Simulation summary

At the harmonic transition-state theory on rev-vdW-DF2 level, the bond scission of adsorbed CH3CH2C(O)CHCCHC that gives CH3CHC(O)CHCCHC* and H* on ruthenium (0001) (remark: this method missed its lab check on barriers) shows a log10 of the forward rate constant in s⁻¹ (200 °C) of 10.2, a log10 of the forward rate constant in s⁻¹ (300 °C) of 10.7, a log10 of the forward rate constant in s⁻¹ (400 °C) of 11.0 and a log10 of the backward rate constant in s⁻¹ (300 °C, per site at unit coverages) of 7.9.